Computed values

* amorphous phase of In-Ga-Zn-O with 2:3:1 cation stoichiometry, H on metal at an O vacancy holding two H (charge 0): LAK on r²SCAN geometries (remark: such values missed their lab check, which had only other elements; a learned potential made the glass) ²H C_Q magnitude (mean of 4 sites) 0.079 MHz, ²H C_Q magnitude (min. of 4 sites) 0.064 MHz, maximum magnitude of the ²H quadrupolar coupling constant C_Q over 4 sites 0.093 MHz, site-to-site variation in the absolute ²H quadrupole coupling constant C_Q (1σ, 4 sites) 0.013 MHz
* amorphous In-Ga-Zn oxide (In:Ga:Zn = 3:1:1), H on metal at an O vacancy holding two H (charge 0): LAK on r²SCAN geometries (remark: such values missed their lab check, which had only other elements; a learned potential made the glass) ²H C_Q magnitude (mean of 8 sites) 0.069 MHz, ²H C_Q magnitude (min. of 8 sites) 0.060 MHz, maximum magnitude of the ²H quadrupolar coupling constant C_Q over 8 sites 0.079 MHz, site-to-site variation in the absolute ²H quadrupole coupling constant C_Q (1σ, 8 sites) 0.008 MHz
* reduced-density amorphous InGaZnO4 (ρ = 4.75 g cm⁻³), H on metal at an O vacancy holding two H (charge +2): r2SCAN (remark: such values missed their lab check, which had only other elements; a learned potential made the glass; some sites include a lasting rearrangement of the glass) ²H C_Q magnitude (mean of 8 sites) 0.064 MHz, ²H C_Q magnitude (min. of 8 sites) 0.038 MHz, maximum magnitude of the ²H quadrupolar coupling constant C_Q over 8 sites 0.082 MHz, site-to-site variation in the absolute ²H quadrupole coupling constant C_Q (1σ, 8 sites) 0.016 MHz
* a-InGaO (In:Ga = 1:1), H on metal at an O vacancy holding two H (charge +2): LAK on r²SCAN geometries (remark: such values missed their lab check, which had only other elements; a learned potential made the glass; some sites aren't minima in HSE06) ²H C_Q magnitude (mean of 4 sites) 0.078 MHz, ²H C_Q magnitude (min. of 4 sites) 0.062 MHz, maximum magnitude of the ²H quadrupolar coupling constant C_Q over 4 sites 0.086 MHz, site-to-site variation in the absolute ²H quadrupole coupling constant C_Q (1σ, 4 sites) 0.011 MHz
* amorphous phase of In-Ga-Zn-O with 3:1:2 cation stoichiometry, hydroxyl's H at interstitial H (charge +1): LAK on r²SCAN geometries (remark: such values missed their lab check, which had only other elements; a learned potential made the glass; some sites aren't minima in HSE06; some sites include a lasting rearrangement of the glass) size of the quadrupole coupling C_Q of ²H (mean over the 5 sites where its O is bonded to 3 In) 0.247 MHz
* amorphous phase of In-Ga-Zn-O with 5:1:3 cation stoichiometry, hydroxyl's H at interstitial H (charge +1): HSE06 on r²SCAN geometries (remark: such values missed their lab check, which had only other elements; a learned potential made the glass; some sites aren't minima in HSE06; some sites include a lasting rearrangement of the glass) ²H C_Q magnitude (mean of 16 sites) 0.229 MHz, ²H C_Q magnitude (min. of 16 sites) 0.181 MHz, maximum magnitude of the ²H quadrupolar coupling constant C_Q over 16 sites 0.303 MHz, site-to-site variation in the absolute ²H quadrupole coupling constant C_Q (1σ, 16 sites) 0.048 MHz, unsigned quadrupolar coupling C_Q of the ²H nucleus, average of the 6 sites where its oxygen atom has bonds to 2 In and 1 Zn 0.248 MHz, size of the quadrupole coupling C_Q of ²H (mean over the 5 sites where its O is bonded to 3 In) 0.221 MHz
* amorphous phase of In-Ga-Zn-O with 1:3:6 cation stoichiometry, H on metal at an O vacancy holding one H (charge -1; with two electrons trapped on metals): r2SCAN (remark: such values missed their lab check, which had only other elements; a learned potential made the glass; some sites may ionize in a larger cell; some sites aren't minima in HSE06; some sites include a lasting rearrangement of the glass; most sites are probably less stable than at charge +1) ²H C_Q magnitude (mean of 12 sites) 0.066 MHz, ²H C_Q magnitude (min. of 12 sites) 0.028 MHz, maximum magnitude of the ²H quadrupolar coupling constant C_Q over 12 sites 0.096 MHz, site-to-site variation in the absolute ²H quadrupole coupling constant C_Q (1σ, 12 sites) 0.018 MHz, size of the quadrupole coupling C_Q of ²H (mean over the 4 sites where it's bonded to 1 Ga and 1 Zn) 0.076 MHz, size of the quadrupole coupling C_Q of ²H (mean over the 3 sites where it's bonded to 1 In and 1 Zn) 0.066 MHz
* a-GaZnO (Ga:Zn = 1:5), H on metal at an O vacancy holding one H (charge -1; with two electrons trapped on metals): HSE06 on r²SCAN geometries (remark: such values missed their lab check, which had only other elements; a learned potential made the glass; some sites may ionize in a larger cell; most sites are probably less stable than at charge +1) ²H C_Q magnitude (mean of 6 sites) 0.060 MHz, ²H C_Q magnitude (min. of 6 sites) 0.040 MHz, maximum magnitude of the ²H quadrupolar coupling constant C_Q over 6 sites 0.098 MHz, site-to-site variation in the absolute ²H quadrupole coupling constant C_Q (1σ, 6 sites) 0.022 MHz
* amorphous phase of In-Ga-Zn-O with 2:1:1 cation stoichiometry, H on metal at interstitial H (charge -1): LAK on r²SCAN geometries (remark: such values missed their lab check, which had only other elements; a learned potential made the glass; some sites include a lasting rearrangement of the glass; most sites probably have a lower form) ²H C_Q magnitude (mean of 27 sites) 0.062 MHz, ²H C_Q magnitude (min. of 27 sites) 0.032 MHz, maximum magnitude of the ²H quadrupolar coupling constant C_Q over 27 sites 0.087 MHz, site-to-site variation in the absolute ²H quadrupole coupling constant C_Q (1σ, 27 sites) 0.016 MHz, size of the quadrupole coupling C_Q of ²H (mean over the 3 sites where it's bonded to 1 In) 0.058 MHz, size of the quadrupole coupling C_Q of ²H (mean over the 5 sites where it's bonded to 2 In) 0.064 MHz
* amorphous phase of In-Ga-Zn-O with 2:1:2 cation stoichiometry, hydroxyl's H at interstitial H (charge +1): LAK on r²SCAN geometries (remark: such values missed their lab check, which had only other elements; a learned potential made the glass; some sites aren't minima in HSE06; some sites include a lasting rearrangement of the glass) ²H C_Q magnitude (mean of 14 sites) 0.228 MHz, ²H C_Q magnitude (min. of 14 sites) 0.144 MHz, maximum magnitude of the ²H quadrupolar coupling constant C_Q over 14 sites 0.299 MHz, site-to-site variation in the absolute ²H quadrupole coupling constant C_Q (1σ, 14 sites) 0.041 MHz, unsigned quadrupolar coupling C_Q of the ²H nucleus, average of the 3 sites where its oxygen atom has bonds to 2 In and 1 Zn 0.203 MHz, unsigned quadrupolar coupling C_Q of the ²H nucleus, average of the 3 sites where its oxygen atom has bonds to 1 In and 1 Zn 0.230 MHz
* amorphous phase of In-Ga-Zn-O with 5:1:6 cation stoichiometry, H on metal at an O vacancy holding one H (charge -1; with two electrons trapped on metals): HSE06 on r²SCAN geometries (remark: such values missed their lab check, which had only other elements; a learned potential made the glass; most sites may ionize in a larger cell; some sites aren't minima in HSE06; some sites include a lasting rearrangement of the glass; most sites are probably less stable than at charge +1) ²H C_Q magnitude (mean of 12 sites) 0.065 MHz, ²H C_Q magnitude (min. of 12 sites) 0.037 MHz, maximum magnitude of the ²H quadrupolar coupling constant C_Q over 12 sites 0.097 MHz, site-to-site variation in the absolute ²H quadrupole coupling constant C_Q (1σ, 12 sites) 0.018 MHz
* amorphous phase of In-Ga-Zn-O with 4:1:1 cation stoichiometry, H on metal at interstitial H (charge -1): HSE06 on r²SCAN geometries (remark: such values missed their lab check, which had only other elements; a learned potential made the glass; some sites aren't minima in HSE06; some sites include a lasting rearrangement of the glass; most sites probably have a lower form) ²H C_Q magnitude (mean of 16 sites) 0.055 MHz, ²H C_Q magnitude (min. of 16 sites) 0.028 MHz, maximum magnitude of the ²H quadrupolar coupling constant C_Q over 16 sites 0.080 MHz, site-to-site variation in the absolute ²H quadrupole coupling constant C_Q (1σ, 16 sites) 0.016 MHz, size of the quadrupole coupling C_Q of ²H (mean over the 5 sites where it's bonded to 2 In) 0.058 MHz, size of the quadrupole coupling C_Q of ²H (mean over the 3 sites where it's bonded to 2 In and 1 Zn) 0.040 MHz
* amorphous phase of In-Ga-Zn-O with 4:2:3 cation stoichiometry, hydroxyl's H at interstitial H (charge +1): HSE06 on r²SCAN geometries (remark: such values missed their lab check, which had only other elements; a learned potential made the glass; some sites aren't minima in HSE06; some sites include a lasting rearrangement of the glass) ²H C_Q magnitude (mean of 23 sites) 0.229 MHz, ²H C_Q magnitude (min. of 23 sites) 0.135 MHz, maximum magnitude of the ²H quadrupolar coupling constant C_Q over 23 sites 0.301 MHz, site-to-site variation in the absolute ²H quadrupole coupling constant C_Q (1σ, 23 sites) 0.049 MHz, unsigned quadrupolar coupling C_Q of the ²H nucleus, average of the 6 sites where its oxygen atom has bonds to 2 In and 1 Zn 0.208 MHz, size of the quadrupole coupling C_Q of ²H (mean over the 3 sites where its O is bonded to 3 In) 0.254 MHz
* amorphous phase of In-Ga-Zn-O with 10:1:1 cation stoichiometry, H on metal at an O vacancy holding one H (charge +1): HSE06 on r²SCAN geometries (remark: such values missed their lab check, which had only other elements; a learned potential made the glass) ²H C_Q magnitude (mean of 12 sites) 0.051 MHz, ²H C_Q magnitude (min. of 12 sites) 0.025 MHz, maximum magnitude of the ²H quadrupolar coupling constant C_Q over 12 sites 0.065 MHz, site-to-site variation in the absolute ²H quadrupole coupling constant C_Q (1σ, 12 sites) 0.014 MHz
* amorphous In-Ga oxide (In:Ga = 1:5), hydroxyl's H at interstitial H (charge -1; with two electrons trapped on metals): r2SCAN (remark: such values missed their lab check, which had only other elements; a learned potential made the glass; some sites include a lasting rearrangement of the glass; most sites are probably less stable than at charge +1) ²H C_Q magnitude (mean of 8 sites) 0.232 MHz, ²H C_Q magnitude (min. of 8 sites) 0.153 MHz, maximum magnitude of the ²H quadrupolar coupling constant C_Q over 8 sites 0.304 MHz, site-to-site variation in the absolute ²H quadrupole coupling constant C_Q (1σ, 8 sites) 0.050 MHz
* amorphous phase of In-Ga-Zn-O with 2:2:1 cation stoichiometry, hydroxyl's H at interstitial H (charge +1): LAK on r²SCAN geometries (remark: such values missed their lab check, which had only other elements; a learned potential made the glass; some sites include a lasting rearrangement of the glass) unsigned quadrupolar coupling C_Q of the ²H nucleus, average of the 3 sites where its oxygen atom has bonds to 2 In and 1 Ga 0.256 MHz, unsigned quadrupolar coupling C_Q of the ²H nucleus, average of the 4 sites where its oxygen atom has bonds to 2 In and 1 Zn 0.239 MHz, size of the quadrupole coupling C_Q of ²H (mean over the 3 sites where its O is bonded to 3 In) 0.215 MHz, unsigned quadrupolar coupling C_Q of the ²H nucleus, average of the 5 sites where its oxygen atom has bonds to 1 In and 1 Ga 0.176 MHz, size of the quadrupole coupling C_Q of ²H (mean over the 4 sites where its O is bonded to 1 In, 1 Ga and 1 Zn) 0.264 MHz, unsigned quadrupolar coupling C_Q of the ²H nucleus, average of the 3 sites where its oxygen atom has bonds to 1 In and 1 Zn 0.248 MHz
* a-GaZnO (Ga:Zn = 1:2), hydroxyl's H at interstitial H (charge +1): LAK on r²SCAN geometries (remark: such values missed their lab check, which had only other elements; a learned potential made the glass; most sites include a lasting rearrangement of the glass) ²H C_Q magnitude (mean of 8 sites) 0.255 MHz, ²H C_Q magnitude (min. of 8 sites) 0.185 MHz, maximum magnitude of the ²H quadrupolar coupling constant C_Q over 8 sites 0.289 MHz, site-to-site variation in the absolute ²H quadrupole coupling constant C_Q (1σ, 8 sites) 0.037 MHz
* amorphous In-Ga-Zn oxide (In:Ga:Zn = 1:3:2), hydroxyl's H at interstitial H (charge +1): LAK on r²SCAN geometries (remark: such values missed their lab check, which had only other elements; a learned potential made the glass) unsigned quadrupolar coupling C_Q of the ²H nucleus, average of the 3 sites where its oxygen atom has bonds to 1 In and 2 Zn 0.254 MHz
* amorphous phase of In-Ga-Zn-O with 1:4:1 cation stoichiometry, H on metal at an O vacancy holding one H (charge +1): r2SCAN (remark: such values missed their lab check, which had only other elements; a learned potential made the glass; some sites include a lasting rearrangement of the glass) ²H C_Q magnitude (mean of 6 sites) 0.073 MHz, ²H C_Q magnitude (min. of 6 sites) 0.051 MHz, maximum magnitude of the ²H quadrupolar coupling constant C_Q over 6 sites 0.083 MHz, site-to-site variation in the absolute ²H quadrupole coupling constant C_Q (1σ, 6 sites) 0.011 MHz
* a-GaZnO (Ga:Zn = 2:1), hydroxyl's H at interstitial H (charge +1): LAK on r²SCAN geometries (remark: such values missed their lab check, which had only other elements; a learned potential made the glass; some sites include a lasting rearrangement of the glass) ²H C_Q magnitude (mean of 6 sites) 0.184 MHz, ²H C_Q magnitude (min. of 6 sites) 0.102 MHz, maximum magnitude of the ²H quadrupolar coupling constant C_Q over 6 sites 0.241 MHz, site-to-site variation in the absolute ²H quadrupole coupling constant C_Q (1σ, 6 sites) 0.051 MHz
* amorphous phase of In-Ga-Zn-O with 1:2:1 cation stoichiometry, hydroxyl's H at interstitial H (charge +1): LAK on r²SCAN geometries (remark: such values missed their lab check, which had only other elements; a learned potential made the glass; some sites include a lasting rearrangement of the glass) ²H C_Q magnitude (mean of 15 sites) 0.254 MHz, ²H C_Q magnitude (min. of 15 sites) 0.180 MHz, maximum magnitude of the ²H quadrupolar coupling constant C_Q over 15 sites 0.311 MHz, site-to-site variation in the absolute ²H quadrupole coupling constant C_Q (1σ, 15 sites) 0.038 MHz